Relaxed structures from a DFT study of these cases:
- a C dangling bond (backed by three Si) with B in place of the C near the interface of Al2O3 on 4H-SiC(0001)
- a C dangling bond (backed by three Si) near the interface of Al2O3 on 4H-SiC(0001)

They can include metastable forms and reference structures, such as a clean host or a free molecule. Learned potentials proposed many of the starting structures, and made any amorphous part.

A periodic cell (Al50BC74H3O81Si75, charge -1, net moment 1 μB), relaxed in HSE06:
284
Lattice="11.0974 0 0 -0.4268 11.0892 0 0.2194 0.2714 24.2736" pbc="T T T"
C 8.172 0.795 0.125
C 10.341 3.043 0.221
C 7.278 3.702 0.209
C 4.286 4.421 0.188
C 6.443 6.651 0.226
C 0.47 8.219 0.224
C 8.678 8.932 0.237
C 5.584 9.619 0.184
C 0.064 0.072 0.29
C 5.163 1.498 0.326
B 9.48 5.936 0.286
C 3.422 7.509 0.29
C 2.591 10.473 0.28
C 2.216 2.324 0.385
C 1.342 5.223 0.395
Si 6.484 0.256 0.806
Si 8.613 2.523 0.782
Si 5.601 3.246 0.848
Si 4.725 6.183 0.772
Si 6.897 8.386 0.779
Si 9 10.681 0.845
Si 0.457 1.822 0.875
Si 7.717 5.423 0.85
Si 1.704 7.004 0.888
Si 9.917 7.689 0.943
Si 3.921 9.201 0.905
Si 0.884 9.893 0.889
Si 3.487 1.06 0.992
Si 2.65 4.039 1.017
Si 10.736 4.705 1.049
C 6.469 0.288 2.728
C 8.599 2.514 2.724
C 4.73 6.215 2.713
C 6.907 8.429 2.707
C 9.022 10.661 2.75
C 3.472 1.047 2.838
C 0.493 1.792 2.781
C 5.6 3.256 2.757
C 7.725 5.459 2.777
C 1.751 6.961 2.791
C 9.88 7.7 2.83
C 3.89 9.197 2.782
C 0.916 9.918 2.783
C 2.622 4.012 2.863
C 10.729 4.727 2.898
Si 1.753 0.549 3.42
Si 9.869 1.297 3.385
Si 6.895 2.021 3.36
Si 3.915 2.778 3.441
Si 8.997 4.232 3.413
Si 6.02 4.987 3.38
Si 3.045 5.75 3.421
Si 0.053 6.469 3.449
Si 8.163 7.188 3.383
Si 5.187 7.937 3.351
Si 2.186 8.683 3.413
Si 10.297 9.428 3.405
Si 7.318 10.151 3.368
Si 4.345 10.901 3.413
Si 0.912 3.498 3.463
C 1.76 0.548 5.311
C 9.871 1.295 5.292
C 6.884 2.022 5.274
C 3.904 2.769 5.324
C 0.915 3.499 5.342
C 9.007 4.239 5.311
C 6.019 4.989 5.286
C 3.044 5.735 5.315
C 0.057 6.466 5.333
C 8.158 7.202 5.288
C 5.178 7.941 5.267
C 2.19 8.681 5.309
C 10.299 9.433 5.301
C 7.311 10.155 5.274
C 4.328 10.899 5.303
Si 6.463 0.298 5.907
Si 3.471 1.04 5.925
Si 0.48 1.775 5.935
Si 8.582 2.518 5.918
Si 5.616 3.264 5.916
Si 2.622 4.004 5.938
Si 10.719 4.736 5.935
Si 7.73 5.48 5.912
Si 4.753 6.223 5.92
Si 1.762 6.958 5.941
Si 9.865 7.703 5.917
Si 6.881 8.433 5.906
Si 3.901 9.171 5.918
Si 0.909 9.911 5.927
Si 9.014 10.658 5.91
C 6.45 0.295 7.797
C 3.468 1.042 7.81
C 0.484 1.774 7.821
C 8.575 2.518 7.812
C 5.617 3.268 7.807
C 2.621 4.001 7.826
C 10.721 4.734 7.823
C 7.739 5.486 7.8
C 4.752 6.223 7.813
C 1.762 6.949 7.828
C 9.867 7.706 7.799
C 6.875 8.436 7.799
C 3.893 9.174 7.816
C 0.912 9.903 7.815
C 9.009 10.659 7.8
Si 8.144 0.789 8.434
Si 5.181 1.539 8.421
Si 2.196 2.275 8.446
Si 10.286 3.001 8.431
Si 4.333 4.495 8.438
Si 9.442 5.987 8.437
Si 6.464 6.71 8.447
Si 0.476 8.176 8.445
Si 8.58 8.931 8.43
Si 2.614 10.412 8.449
Si 10.725 11.13 8.431
Si 7.317 3.778 8.45
Si 1.332 5.223 8.457
Si 3.468 7.449 8.451
Si 5.601 9.661 8.452
C 8.118 0.783 10.332
C 5.178 1.553 10.294
C 10.271 2.986 10.312
C 4.332 4.489 10.335
C 9.459 6.003 10.31
C 6.468 6.705 10.332
C 3.457 7.444 10.349
C 0.483 8.163 10.34
C 8.573 8.939 10.309
C 10.728 11.116 10.315
C 2.2 2.281 10.357
C 7.325 3.8 10.37
C 1.329 5.205 10.366
C 5.587 9.655 10.359
C 2.611 10.425 10.355
Si 0.474 1.762 10.895
Si 8.555 2.504 10.894
Si 5.625 3.267 10.919
Si 2.629 4.005 10.946
Si 10.687 4.725 10.936
Si 4.766 6.222 10.938
Si 0.907 9.881 10.947
Si 8.997 10.657 10.9
Si 6.403 0.294 10.974
Si 3.491 1.067 10.957
Si 7.788 5.547 11.028
Si 1.753 6.922 10.964
Si 9.857 7.725 10.954
Si 6.876 8.422 10.988
Si 3.878 9.167 10.952
H 0.495 1.718 12.37
H 4.74 6.197 12.428
O 10.568 4.655 12.518
O 9.069 10.738 12.534
O 6.172 0.346 12.603
O 3.635 1.162 12.634
O 8.435 2.443 12.558
O 5.615 3.192 12.594
O 2.787 4.022 12.629
O 1.832 6.878 12.627
O 9.744 7.903 12.607
O 6.912 8.288 12.586
O 3.757 9.259 12.603
O 0.884 9.68 12.591
O 7.997 5.717 12.655
Al 8.11 7.429 13.548
Al 4.243 10.827 13.472
Al 4.026 2.91 13.555
Al 9.555 1.043 13.746
Al 9.36 4.094 13.66
Al 2 8.488 13.673
Al 10.157 9.438 13.683
Al 6.906 2.368 13.754
Al 2.546 5.414 13.939
O 10.322 2.611 14.138
O 10.466 11.117 14.405
O 7.947 1.032 14.599
O 5.128 1.955 14.646
O 7.739 3.778 14.584
O 8.694 8.905 14.61
O 2.709 10.133 14.589
O 3.925 4.388 14.739
O 2.864 7.076 14.726
O 0.468 8.785 14.774
O 2.008 1.658 14.89
Al 1.076 11.031 14.879
O 1.258 4.542 14.959
O 9.769 5.215 15.046
Al 0.696 2.791 15.069
O 5.142 10.458 15.123
O 7.631 6.82 15.229
Al 7.966 5.144 15.722
Al 6.661 11.192 15.776
Al 0.134 5.483 15.985
Al 3.812 9.614 16.059
Al 8.141 8.391 16.218
Al 4.714 1.393 16.262
Al 4.424 4.389 16.432
Al 2.823 7.163 16.486
O 10.952 2.401 16.649
O 0.957 6.896 16.608
Al 0.358 8.623 16.61
O 0.567 10.669 16.621
O 6.21 4.368 16.764
O 4.515 8.005 16.82
O 2.299 8.883 16.839
O 6.38 1.391 16.892
O 7.353 10.025 16.884
O 3.462 11.114 17.013
O 4.015 2.778 17.161
O 9.69 8.455 17.157
O 8.893 5.093 17.315
O 3.231 5.533 17.272
Al 0.23 0.949 17.57
O 0.343 4.712 17.639
Al 6.834 2.949 17.71
O 7.276 7.461 17.696
Al 10.032 3.582 17.771
Al 1.912 10.437 17.856
O 8.52 2.647 18.09
Al 5.617 7.791 18.203
O 1.84 1.081 18.369
Al 1.865 5.166 18.436
Al 8.637 6.51 18.358
O 9.636 11.249 18.526
Al 3.238 2.121 18.616
O 0.575 9.058 18.614
Al 7.114 10.323 18.674
O 5.529 9.494 18.877
Al 9.895 9.089 19.004
O 2.328 3.557 19.243
O 10.615 2.643 19.258
Al 9.137 1.471 19.406
O 6.143 3.47 19.366
O 9.815 7.251 19.436
O 2.684 9.985 19.352
O 7.361 0.822 19.531
O 4.58 1.187 19.485
O 5.343 6.474 19.506
O 8.17 9.307 19.599
O 8.103 5.545 19.746
O 1.687 6.437 19.693
Al 4.292 10.465 19.686
Al 6.456 5.132 19.949
Al 1.764 8.412 19.851
Al 0.952 2.891 20.205
Al 5.887 2.063 20.469
O 3.363 8.124 20.626
Al 9.399 6.3 20.938
O 10.192 9.737 20.895
O 1.5 1.387 21.053
Al 4.43 6.896 21.071
O 9.599 1.16 21.203
O 0.622 4.233 21.257
Al 8.522 9.211 21.404
O 4.496 10.316 21.444
Al 11.136 0.267 21.507
Al 1.522 5.808 21.451
O 1.338 9.05 21.541
O 4.401 2.556 21.607
O 3.437 5.464 21.592
O 8.266 7.435 21.7
O 7.181 2.337 21.785
O 6.423 5.161 21.779
O 11.01 6.802 21.758
O 5.728 7.88 21.854
O 9.175 4.716 21.982
O 7.258 10.368 21.966
Al 2.962 1.442 22.147
Al 3.003 9.317 22.062
Al 8.247 0.952 22.389
Al 7.626 3.96 22.525
Al 5.746 9.593 22.493
Al 3.932 4.069 22.636
Al 6.897 6.796 22.582
Al -0.002 8.452 22.597
Al 10.752 4.456 22.84
O 2.751 10.956 23.049
O 0.405 0.357 23.149
O 3.531 8.048 23.148
O 9.385 9.174 23.108
O 2.625 2.809 23.208
O 1.317 5.288 23.252
H 5.353 1.769 23.507

A periodic cell (Al50BC74H3O81Si75, charge -2), relaxed in HSE06:
284
Lattice="11.0974 0 0 -0.4268 11.0892 0 0.2194 0.2714 24.2736" pbc="T T T"
C 8.184 0.793 0.126
B 9.526 5.917 0.14
C 10.343 3.078 0.227
C 7.292 3.704 0.2
C 4.294 4.421 0.193
C 6.468 6.645 0.233
C 8.706 8.916 0.227
C 5.597 9.62 0.187
C 0.075 0.083 0.291
C 5.171 1.499 0.33
C 3.441 7.506 0.302
C 0.49 8.203 0.268
C 2.595 10.47 0.284
C 2.219 2.327 0.396
C 1.357 5.235 0.413
Si 6.497 0.258 0.803
Si 8.638 2.535 0.772
Si 5.619 3.252 0.843
Si 7.798 5.428 0.82
Si 4.749 6.18 0.773
Si 6.917 8.379 0.769
Si 9.014 10.672 0.834
Si 0.446 1.85 0.869
Si 1.726 6.999 0.917
Si 9.919 7.618 0.934
Si 3.934 9.201 0.905
Si 0.886 9.891 0.892
Si 3.492 1.062 0.992
Si 2.653 4.044 1.023
Si 10.71 4.744 1.064
C 6.479 0.288 2.73
C 8.607 2.515 2.727
C 4.743 6.213 2.718
C 6.92 8.428 2.706
C 9.033 10.658 2.746
C 3.481 1.046 2.84
C 0.502 1.794 2.786
C 5.611 3.256 2.758
C 7.738 5.458 2.772
C 1.767 6.962 2.816
C 9.888 7.693 2.832
C 3.901 9.198 2.785
C 0.924 9.919 2.788
C 2.634 4.011 2.873
C 10.749 4.726 2.921
Si 5.2 7.936 3.347
Si 1.758 0.551 3.417
Si 9.878 1.298 3.379
Si 6.908 2.023 3.357
Si 3.926 2.779 3.438
Si 9.011 4.235 3.41
Si 6.039 4.988 3.371
Si 3.059 5.748 3.427
Si 8.174 7.181 3.379
Si 2.196 8.686 3.417
Si 10.303 9.42 3.397
Si 7.33 10.15 3.362
Si 4.356 10.902 3.411
Si 0.921 3.499 3.467
Si 0.062 6.467 3.456
C 1.769 0.547 5.314
C 9.879 1.293 5.294
C 6.891 2.022 5.276
C 3.914 2.767 5.327
C 9.015 4.237 5.316
C 6.028 4.987 5.287
C 3.054 5.733 5.324
C 0.066 6.468 5.344
C 8.166 7.201 5.291
C 5.187 7.94 5.269
C 2.199 8.683 5.315
C 10.307 9.431 5.301
C 7.32 10.154 5.274
C 4.337 10.899 5.305
C 0.927 3.496 5.352
Si 6.471 0.298 5.904
Si 3.479 1.039 5.923
Si 0.489 1.774 5.934
Si 8.59 2.517 5.915
Si 5.625 3.263 5.913
Si 2.631 4.002 5.94
Si 10.729 4.734 5.933
Si 7.738 5.478 5.909
Si 4.763 6.221 5.918
Si 1.772 6.957 5.942
Si 9.872 7.703 5.915
Si 6.89 8.432 5.904
Si 3.91 9.171 5.917
Si 0.916 9.911 5.925
Si 9.022 10.657 5.906
C 6.456 0.294 7.797
C 3.475 1.041 7.812
C 0.49 1.772 7.824
C 8.581 2.517 7.813
C 5.622 3.267 7.809
C 2.628 4 7.83
C 10.728 4.733 7.826
C 7.745 5.485 7.801
C 4.76 6.223 7.816
C 1.77 6.948 7.832
C 9.872 7.706 7.801
C 6.881 8.435 7.8
C 3.9 9.173 7.819
C 0.917 9.902 7.816
C 9.015 10.658 7.801
Si 8.149 0.788 8.432
Si 5.187 1.538 8.42
Si 2.202 2.274 8.445
Si 10.291 3 8.429
Si 7.323 3.776 8.449
Si 4.339 4.495 8.438
Si 9.449 5.986 8.434
Si 6.471 6.708 8.445
Si 0.481 8.175 8.444
Si 8.586 8.931 8.429
Si 2.619 10.41 8.448
Si 10.731 11.129 8.431
Si 1.339 5.222 8.457
Si 3.475 7.449 8.452
Si 5.607 9.661 8.451
C 8.121 0.783 10.332
C 5.181 1.552 10.296
C 10.274 2.984 10.312
C 4.336 4.488 10.338
C 9.463 6.002 10.309
C 6.473 6.704 10.331
C 0.487 8.162 10.34
C 8.577 8.939 10.309
C 10.732 11.115 10.317
C 2.204 2.281 10.359
C 7.327 3.799 10.37
C 1.334 5.205 10.367
C 3.462 7.444 10.353
C 5.591 9.655 10.359
C 2.614 10.424 10.357
Si 0.478 1.761 10.895
Si 8.558 2.503 10.893
Si 5.627 3.265 10.922
Si 2.632 4.005 10.947
Si 10.691 4.724 10.932
Si 4.772 6.222 10.939
Si 0.909 9.879 10.948
Si 9 10.657 10.899
Si 6.405 0.294 10.976
Si 3.494 1.066 10.957
Si 7.792 5.544 11.024
Si 1.756 6.922 10.965
Si 9.86 7.724 10.952
Si 6.879 8.421 10.985
Si 3.883 9.167 10.955
H 0.499 1.718 12.37
H 4.748 6.196 12.429
O 10.573 4.65 12.514
O 9.065 10.739 12.533
O 6.171 0.348 12.605
O 3.634 1.161 12.635
O 8.432 2.444 12.557
O 5.611 3.189 12.599
O 2.785 4.022 12.632
O 1.828 6.88 12.628
O 9.745 7.901 12.605
O 6.912 8.283 12.582
O 3.763 9.263 12.604
O 0.881 9.676 12.59
O 8.003 5.709 12.652
Al 8.112 7.427 13.544
Al 4.24 10.827 13.476
Al 4.018 2.906 13.562
Al 9.549 1.044 13.748
Al 9.355 4.096 13.65
Al 1.985 8.485 13.682
Al 10.153 9.439 13.684
Al 6.901 2.369 13.755
Al 2.538 5.41 13.949
O 10.315 2.612 14.136
O 10.462 11.119 14.4
O 7.939 1.034 14.599
O 7.734 3.78 14.58
O 8.683 8.91 14.601
O 2.698 10.131 14.587
O 5.115 1.948 14.654
O 3.916 4.383 14.746
O 2.852 7.073 14.73
O 0.456 8.785 14.775
O 2 1.662 14.887
Al 1.068 11.034 14.891
O 1.247 4.541 14.962
O 9.765 5.222 15.024
Al 0.686 2.793 15.072
O 5.133 10.452 15.121
O 7.626 6.819 15.214
Al 7.971 5.148 15.713
Al 6.644 11.201 15.777
Al 0.116 5.482 15.991
Al 3.802 9.611 16.062
Al 8.12 8.403 16.209
Al 4.696 1.396 16.278
Al 4.411 4.385 16.444
Al 2.806 7.16 16.493
O 10.942 2.406 16.646
O 0.94 6.898 16.599
Al 0.342 8.622 16.618
O 0.553 10.671 16.623
O 6.196 4.362 16.769
O 4.499 8.002 16.817
O 2.287 8.882 16.837
O 6.368 1.398 16.893
O 7.336 10.032 16.875
O 3.451 11.106 17.015
O 9.669 8.453 17.144
O 3.993 2.775 17.177
O 8.909 5.113 17.292
O 3.216 5.528 17.273
Al 0.219 0.961 17.582
O 0.342 4.711 17.64
Al 6.82 2.951 17.73
O 7.25 7.475 17.662
Al 10.03 3.588 17.782
Al 1.895 10.426 17.869
O 8.51 2.671 18.102
Al 5.601 7.797 18.204
Al 8.625 6.544 18.324
O 1.834 1.07 18.364
Al 1.861 5.153 18.452
O 9.602 11.257 18.495
Al 3.216 2.118 18.642
O 0.564 9.05 18.601
Al 7.095 10.329 18.671
O 5.504 9.503 18.87
Al 9.88 9.114 19.006
O 10.622 2.629 19.25
O 2.307 3.55 19.26
Al 9.126 1.472 19.412
O 6.117 3.47 19.375
O 9.807 7.259 19.41
O 2.651 9.981 19.378
O 7.352 0.827 19.516
O 4.564 1.177 19.491
O 5.321 6.49 19.502
O 8.142 9.296 19.579
O 8.054 5.579 19.684
O 1.699 6.435 19.685
Al 4.267 10.452 19.708
Al 6.429 5.143 19.949
Al 1.731 8.387 19.873
Al 0.919 2.913 20.258
Al 5.858 2.067 20.486
O 3.349 8.127 20.643
O 10.171 9.794 20.814
Al 9.363 6.28 20.886
O 1.491 1.385 21.049
Al 4.432 6.907 21.089
O 9.586 1.169 21.201
O 0.617 4.254 21.287
Al 8.539 9.218 21.389
Al 11.122 0.266 21.517
Al 1.546 5.774 21.452
O 4.485 10.303 21.459
O 4.381 2.55 21.609
O 3.461 5.452 21.573
O 1.285 8.96 21.584
O 10.997 6.719 21.708
O 8.267 7.448 21.657
O 7.155 2.322 21.789
O 9.131 4.676 21.846
O 6.417 5.167 21.772
O 5.738 7.872 21.867
O 7.264 10.362 21.965
Al 2.964 9.297 22.082
Al 2.931 1.442 22.161
Al 8.242 0.954 22.392
Al 7.632 3.958 22.506
Al 5.748 9.585 22.495
Al 3.927 4.07 22.644
Al 6.934 6.794 22.588
Al -0.011 8.277 22.693
Al 10.636 4.751 22.901
O 2.731 10.946 23.049
O 9.423 9.168 23.089
O 0.416 0.402 23.151
O 2.629 2.813 23.22
O 3.539 8.042 23.16
O 1.376 5.355 23.26
H 5.358 1.768 23.51

A periodic cell (Al50BC74H3O81Si75, charge +2), relaxed in HSE06:
284
Lattice="11.0974 0 0 -0.4268 11.0892 0 0.2194 0.2714 24.2736" pbc="T T T"
C 8.155 0.758 0.126
C 10.312 3.059 0.211
C 7.26 3.694 0.204
C 4.267 4.419 0.178
C 6.393 6.649 0.204
C 0.467 8.244 0.16
C 8.642 8.719 0.189
C 5.565 9.622 0.18
C 0.03 0.041 0.27
C 5.155 1.497 0.319
C 3.406 7.524 0.276
C 2.587 10.487 0.264
C 2.205 2.322 0.358
C 1.312 5.227 0.353
B 9.378 6.016 0.587
Si 6.451 0.249 0.827
Si 8.59 2.533 0.812
Si 4.677 6.178 0.771
Si 6.798 8.375 0.828
Si 0.46 1.845 0.89
Si 5.571 3.239 0.854
Si 7.584 5.406 0.883
Si 1.703 7.01 0.865
Si 3.899 9.207 0.913
Si 0.906 9.91 0.895
Si 3.479 1.065 0.993
Si 2.639 4.037 1.003
Si 10.037 7.81 1.044
Si 9.011 10.838 0.968
Si 10.778 4.69 1.072
C 6.454 0.29 2.731
C 8.587 2.516 2.725
C 4.713 6.218 2.704
C 6.887 8.429 2.717
C 3.461 1.054 2.831
C 0.477 1.79 2.773
C 5.587 3.26 2.752
C 2.604 4.016 2.845
C 7.718 5.467 2.782
C 1.735 6.966 2.767
C 3.877 9.203 2.781
C 0.906 9.923 2.775
C 9.004 10.655 2.786
C 10.71 4.735 2.897
C 9.88 7.709 2.867
Si 1.754 0.555 3.435
Si 9.861 1.323 3.426
Si 6.874 2.024 3.379
Si 3.901 2.783 3.449
Si 8.982 4.232 3.438
Si 5.991 4.988 3.397
Si 3.031 5.751 3.425
Si 8.142 7.197 3.41
Si 5.16 7.937 3.374
Si 2.181 8.685 3.424
Si 7.28 10.153 3.402
Si 4.328 10.906 3.429
Si 0.912 3.499 3.478
Si 0.065 6.47 3.483
Si 10.309 9.45 3.455
C 1.751 0.552 5.31
C 9.861 1.3 5.302
C 6.874 2.026 5.275
C 3.893 2.775 5.32
C 0.904 3.503 5.339
C 8.997 4.243 5.313
C 6.011 4.994 5.284
C 3.033 5.739 5.308
C 0.051 6.468 5.341
C 8.151 7.208 5.291
C 5.166 7.944 5.271
C 2.179 8.683 5.305
C 10.293 9.439 5.317
C 7.3 10.157 5.283
C 4.318 10.904 5.304
Si 6.45 0.303 5.926
Si 3.463 1.047 5.938
Si 8.567 2.523 5.939
Si 5.605 3.268 5.928
Si 7.719 5.484 5.93
Si 4.741 6.227 5.932
Si 9.858 7.705 5.94
Si 6.868 8.435 5.927
Si 3.891 9.176 5.933
Si 0.908 9.916 5.948
Si 9 10.662 5.935
Si 0.476 1.779 5.953
Si 2.615 4.01 5.95
Si 10.711 4.737 5.956
Si 1.759 6.961 5.958
C 6.444 0.299 7.8
C 3.462 1.047 7.81
C 0.478 1.778 7.823
C 8.569 2.522 7.816
C 5.61 3.272 7.806
C 2.613 4.005 7.825
C 10.714 4.737 7.826
C 7.732 5.49 7.802
C 4.745 6.226 7.811
C 1.757 6.952 7.83
C 9.861 7.709 7.805
C 6.868 8.438 7.804
C 3.886 9.177 7.817
C 0.908 9.907 7.819
C 9.003 10.663 7.806
Si 8.136 0.793 8.447
Si 5.175 1.544 8.429
Si 10.281 3.005 8.443
Si 4.326 4.499 8.445
Si 9.436 5.989 8.449
Si 8.573 8.934 8.443
Si 10.721 11.134 8.441
Si 2.192 2.279 8.455
Si 7.311 3.782 8.461
Si 1.327 5.226 8.467
Si 6.456 6.712 8.458
Si 3.463 7.452 8.46
Si 0.472 8.18 8.457
Si 5.593 9.665 8.463
Si 2.61 10.417 8.459
C 8.116 0.787 10.336
C 5.176 1.556 10.294
C 10.27 2.99 10.316
C 4.329 4.492 10.332
C 9.455 6.005 10.314
C 6.463 6.708 10.335
C 3.454 7.446 10.348
C 0.481 8.167 10.343
C 8.569 8.942 10.313
C 10.726 11.12 10.315
C 2.197 2.284 10.357
C 7.323 3.804 10.368
C 1.325 5.207 10.366
C 5.582 9.658 10.361
C 2.609 10.43 10.355
Si 0.472 1.765 10.902
Si 8.554 2.509 10.9
Si 5.624 3.271 10.918
Si 2.627 4.007 10.947
Si 10.684 4.729 10.945
Si 4.762 6.224 10.944
Si 0.906 9.886 10.95
Si 8.996 10.66 10.905
Si 6.401 0.297 10.978
Si 3.49 1.071 10.96
Si 7.783 5.551 11.035
Si 1.751 6.923 10.965
Si 9.854 7.727 10.957
Si 6.871 8.426 10.995
Si 3.874 9.168 10.954
H 0.497 1.717 12.376
H 4.733 6.198 12.433
O 10.566 4.664 12.526
O 9.08 10.739 12.536
O 6.173 0.344 12.604
O 3.638 1.163 12.636
O 8.441 2.451 12.56
O 5.621 3.199 12.587
O 2.788 4.022 12.624
O 1.839 6.875 12.624
O 9.745 7.904 12.605
O 6.905 8.295 12.59
O 3.746 9.257 12.605
O 0.889 9.692 12.591
O 7.99 5.725 12.659
Al 4.038 2.919 13.548
Al 8.109 7.431 13.541
Al 4.243 10.831 13.464
Al 9.57 1.041 13.748
Al 6.912 2.369 13.747
Al 9.368 4.085 13.668
Al 2.021 8.488 13.655
Al 10.165 9.437 13.673
Al 2.561 5.423 13.922
O 10.336 2.608 14.14
O 10.477 11.112 14.411
O 7.962 1.032 14.593
O 5.156 1.972 14.634
O 7.747 3.773 14.586
O 8.698 8.909 14.601
O 2.719 10.139 14.594
O 3.94 4.399 14.72
O 2.882 7.085 14.716
O 0.482 8.765 14.752
O 2.029 1.662 14.891
Al 1.093 11.043 14.853
O 1.276 4.543 14.951
Al 0.716 2.794 15.054
O 9.772 5.204 15.07
O 5.137 10.488 15.136
O 7.64 6.821 15.238
Al 7.962 5.138 15.715
Al 6.685 11.182 15.757
Al 0.156 5.482 15.964
Al 3.814 9.621 16.053
Al 4.745 1.368 16.228
Al 8.156 8.375 16.194
Al 4.444 4.386 16.403
Al 2.849 7.158 16.47
O 10.972 2.387 16.644
O 0.982 6.885 16.617
Al 0.395 8.614 16.556
O 0.593 10.664 16.612
O 6.227 4.377 16.753
O 4.532 8.016 16.816
O 2.307 8.876 16.845
O 6.402 1.368 16.896
O 7.37 10.013 16.878
O 3.472 11.122 17.031
O 4.054 2.767 17.126
O 9.722 8.458 17.117
O 8.863 5.047 17.335
O 3.258 5.533 17.26
Al 0.248 0.93 17.542
O 0.339 4.707 17.629
Al 6.859 2.946 17.662
Al 10.039 3.563 17.738
O 7.308 7.451 17.72
Al 1.925 10.437 17.846
O 8.535 2.602 18.064
Al 5.639 7.785 18.177
O 1.839 1.086 18.401
Al 1.876 5.167 18.389
Al 8.637 6.457 18.366
Al 3.273 2.109 18.556
O 0.573 9.079 18.642
Al 7.116 10.334 18.643
O 9.683 11.222 18.551
Al 9.89 9.05 18.875
O 5.562 9.48 18.894
O 2.371 3.55 19.201
O 10.613 2.639 19.255
O 2.724 9.964 19.323
Al 9.16 1.464 19.379
O 6.189 3.457 19.35
O 9.8 7.258 19.425
O 4.594 1.192 19.489
O 5.371 6.454 19.496
O 7.371 0.813 19.561
O 8.216 9.341 19.571
O 1.691 6.429 19.672
Al 4.317 10.476 19.651
O 8.145 5.522 19.806
Al 1.793 8.42 19.809
Al 6.482 5.11 19.926
Al 1.005 2.838 20.109
Al 5.944 2.042 20.425
O 3.358 8.102 20.633
Al 9.434 6.319 20.94
Al 4.435 6.874 21.018
O 1.5 1.374 21.092
O 10.179 9.664 21.109
O 9.62 1.144 21.194
O 0.668 4.186 21.196
Al 8.46 9.192 21.329
Al 1.523 5.807 21.403
O 4.497 10.33 21.431
Al 11.155 0.261 21.482
O 1.381 9.151 21.482
O 4.443 2.56 21.615
O 3.429 5.468 21.603
O 7.223 2.343 21.792
O 6.441 5.152 21.778
O 11.033 6.861 21.752
O 8.297 7.436 21.755
O 5.728 7.88 21.823
Al 3.032 9.331 22.023
O 7.254 10.353 21.968
Al 3.023 1.449 22.11
O 9.239 4.768 22.103
Al 8.258 0.937 22.351
Al 0.021 8.561 22.449
Al 7.646 3.965 22.513
Al 5.728 9.587 22.479
Al 3.951 4.064 22.611
Al 6.867 6.787 22.551
Al 10.844 4.24 22.735
O 2.739 10.972 23.049
O 3.543 8.089 23.149
O 2.617 2.805 23.188
O 1.234 5.262 23.226
O 9.238 9.13 23.224
O -0.186 11.328 23.169
H 5.353 1.768 23.499
